Simulation summary

r²SCAN predicts that In17GaAl6O36 (space group P1) has a formation energy of -2.20 eV per atom.
r²SCAN predicts that VSi23O48 (space group No. 1) has a formation energy of -2.97 eV per atom.
r2SCAN+rVV10 predicts that CuZn2(BC4N4)3(CN)4 (space group Cm) has a formation energy of 0.33 eV per atom.
r²SCAN predicts that Ti3NiZn2 (space group No. 123) has a formation energy of -0.27 eV per atom.
r²SCAN predicts that RhTa11N12 (space group No. 5) has a formation energy of -1.17 eV per atom.
r²SCAN gives LiNd(SO4)2 (space group No. 2) a formation energy of -2.22 eV per atom.
r2SCAN+rVV10 predicts that KLiO (space group P4/nmm) has a formation energy of -1.60 eV per atom.
r²SCAN predicts that Mg2BN2Br (space group No. 15) has a formation energy of -1.28 eV per atom.
r2SCAN+rVV10 predicts that Cu2ZnSiTeS3 (space group No. 8) has a formation energy of -0.52 eV per atom.
r2SCAN+rVV10 predicts that CsAuSnS3 (space group P4/mcc) has a formation energy of -0.74 eV per atom.
r2SCAN+rVV10 gives BiSnO2Cl (space group No. 63) a formation energy of -1.44 eV per atom.
r²SCAN gives Heusler Fe2TiAl a formation energy of -0.26 eV per atom.
r²SCAN gives HfTiZnN (space group No. 186) a formation energy of -1.06 eV per atom.
r²SCAN predicts that As2O5 (space group P41212) has a formation energy of -1.19 eV per atom. Experimentally, As2O5 (P212121) has a formation enthalpy of -921 kJ/mol (298 K).
r²SCAN predicts that Y2Os (space group No. 140) has a formation energy of -0.20 eV per atom.
r²SCAN predicts that MgZn2O3 (space group No. 71) has a formation energy of -2.02 eV per atom.
HSE06 predicts that Pb2ZrTiO6 (space group No. 99) has a formation energy of -2.45 eV per atom.
HSE06 gives Ga3AlN4 (space group Pmn21) a formation energy of -0.80 eV per atom.
r²SCAN predicts that Fe3CoIn (space group No. 8) has a formation energy of 0.07 eV per atom.
r²SCAN predicts that CaCuIn2 (space group No. 63) has a formation energy of -0.41 eV per atom.
r²SCAN gives Fe7Al (space group No. 139) a formation energy of -0.10 eV per atom.
r²SCAN predicts that ZnInAlTe4 (space group I-4) has a formation energy of -0.54 eV per atom.
r2SCAN+rVV10 predicts that ZnHf(BO3)2 (space group R-3) has a formation energy of -2.80 eV per atom.
r²SCAN gives Sc2Rh5ZnB2 (space group No. 127) a formation energy of -0.89 eV per atom.